Within PET-OMAD-S (machine-learned potential), Zn4MgCaAs4 (P2/m, no. 10) is found to have a cell volume per atom of 19.6 Å^3/atom.